Q: What does HSE06 on r²SCAN geometries give for an In atom (bonded to 5 O; to 6 O without the defect; 2.70 Å from the defect) at an O vacancy (charge +2; the missing O was bonded to 4 In; nearest metals In at 2.4 Å, In at 2.4 Å, In at 2.7 Å, In at 2.9 Å and Zn at 3.6 Å) in In-Zn-O in the amorphous phase (In:Zn at. ratio 2:1) (remark: such values missed their lab check, which had only other elements; a learned potential made the glass)?
A: The QCC C_Q for In-115 is 71 MHz.

Q: What does LAK on r²SCAN geometries give for an In atom (bonded to 6 O; 2.68 Å from the defect) at an O vacancy holding one H (charge -1; as H on metal; the missing O was bonded to 4 In; nearest metals In at 2.0 Å, In at 2.2 Å, In at 2.3 Å, In at 2.4 Å and Zn at 3.3 Å) in In-Zn-O in the amorphous phase (In:Zn at. ratio 5:1) (remark: such values missed their lab check, which had only other elements; a learned potential made the glass; it may ionize in a larger cell; metals trap two of the electrons, and in HSE06 such forms are almost never as stable as charge +1)?
A: The QCC C_Q for In-115 is -66 MHz.

Task: estimate the HSE06 on r²SCAN geometries result for an In atom (with a share of the trapped electrons; neighbours O at 2.08, 2.18, 2.21 and 2.23 Å; nearest metal In at 2.99 Å; 1.88 Å from the defect) at an O vacancy with one H 4.0 Å away (charge -1; as H on metal; the missing O was bonded to 4 In; the metals nearest to the vacant site are In at 1.7 Å, In at 1.9 Å, In at 2.0 Å, Zn at 3.7 Å and Ga at 3.8 Å) in amorphous phase of In-Ga-Zn-O with 4:1:1 cation stoichiometry (remark: such values missed their lab check, which had only other elements; a learned potential made the glass; metals trap two of the electrons, and in HSE06 such forms are almost never as stable as charge +1; the sign means little, as η is near 1).
Answer: QCC C_Q for In-115 -212 MHz and EFG asymmetry parameter η 0.87

Q: What does r²SCAN give for an In atom (bonded to 6 O; to 7 O without the defect; 2.64 Å from the defect) at an O vacancy holding one H (charge +1; as H on metal; the missing O was bonded to 4 In; nearest metals In at 2.0 Å, In at 2.2 Å, In at 2.3 Å, In at 2.6 Å and In at 3.6 Å) in In-Ga-O in the amorphous phase (In:Ga at. ratio 2:1) (remark: such values missed their lab check, which had only other elements; a learned potential made the glass)?
A: The QCC C_Q for In-115 is -237 MHz and the EFG asymmetry parameter η is 0.69.

Task: estimate the LAK on r²SCAN geometries result for an In atom (bonded to 5 O at 2.09 to 2.23 Å) in amorphous phase of In-Ga-Zn-O with 3:2:1 cation stoichiometry (quenched sample no. 6, free of defects) (remark: such values missed their lab check, which had only other elements; a learned potential made the glass).
Answer: QCC C_Q for In-115 -186 MHz